Computed values

## Ni2Rh2Al5Si3 [Fmm2]
DFT (LDA) results
N(E) within ~0.4 eV of EF: 0.396 states/eV per atom

## CoPt2Pd5 [I4/mmm], magnetic moments reversed on every other (001) plane
DFT (r2SCAN) results
N(E) within ~0.4 eV of EF: 1.248 states/eV per atom
largest single-site spin moment (m_max): 2.366 Bohr magnetons

## CoPdCu4Zn6 [I4/mmm]
HISS results
N(E) within ~0.4 eV of EF: 0.211 states/eV per atom

## Pd5Ag2Cu2Sn3 [Imm2], +2.4% uniaxial strain along [001]
HISS results
N(E) within ~0.4 eV of EF: 0.272 states/eV per atom